First-principles data

Formula	Case	Theory	Remark	Si 2p3/2 BE (vs. E_vac of the adsorbate-free surface, one-point calibration to experiment) [eV]	Si 2p3/2 relative binding energy (substrate line set to zero) [eV]
buckled-dimer Si0.5Ge0.5(100)p(2×2) surface without adsorbates	surface Si atom (bonded to Si and 2 Ge, and to Cl of the adsorbate; 0.7 Å below the adsorbate-free surface's top heavy atom) beside intact adsorbed MoO2Cl2, surface coverage 0.82 nm⁻²	HSE06 ΔSCF on r²SCAN+rVV10 geometries	its lab check passed, but had no case like this; one random arrangement of the alloy; at best metastable, as a reacted form is lower	105.02	0.80
α-cristobalite SiO2(101) slab with single (Q3) silanols at a coverage of 4.9 nm⁻²	Si atom (in Cl2HO3Si; bonded to O and 2 Cl, and to O of the surface) of the adsorbed product of the step O-SiHCl2* + O3 → O-SiCl2(OOOH)* (earlier: SiHCl3 binds at O-H and loses Cl as HCl), surface coverage 0.61 nm⁻²	PBEsol ΔSCF on r²SCAN+rVV10 geometries	its lab check passed, but had no case like this; the product may have lower forms	108.88	0.48